{"formula": "MoS2 (molybdenum disulfide)", "case": "Mo knock-on, 2H polytype, bonded to 6 S, 150-atom cell at 0 K, at r2SCAN+rVV10's lattice, kicked along [1 -0.71 -0.29 -0.73], 24° from pointing at a bonded neighbour, on a line that passes 1.0 Å from the S atom 2.2 Å ahead, one trajectory after a recoil of 20.6 eV", "xc": "r2SCAN molecular dynamics", "PKA displacement at t = 764.65 fs [Å]": 3.23}
{"formula": "AlF3 (aluminum fluoride)", "case": "F knock-on, α-AlF3 structure, bonded to 2 Al, 176-atom cell at 0 K, kicked along [0.7 0.3 -1 0.95], 28° from pointing at a bonded neighbour, on a line that passes 0.8 Å from the F atom 5.0 Å ahead, one trajectory after a recoil of 42.8 eV", "xc": "r2SCAN molecular dynamics", "PKA displacement at t = 2.7 fs [Å]": 0.55, "PKA displacement at t = 4.35 fs [Å]": 0.86, "PKA displacement at t = 6.13 fs [Å]": 1.12, "PKA displacement at t = 9.05 fs [Å]": 1.44, "PKA displacement at t = 13.76 fs [Å]": 1.71, "PKA displacement at t = 20.8 fs [Å]": 2.00}